DD-PBE0 on HSE06 geometries run on wurtzite gallium(III) nitride, H_{i} center, charge 0, spin 1/2, about C3v symmetry, nucleus: Ga with 4 N at 1.94 to 1.96 Å, 3.8 Å from the atom with the most spin, mean of 3 alike (remark: this charge is never the stable one; rough, as it's sensitive to the k-mesh; the isotropic part lacks core polarization) finished: Fermi contact term for ⁶⁹Ga = 10.6 MHz, axial hyperfine coupling constant b of ⁶⁹Ga (with A∥ = a + 2b) = 1.07 MHz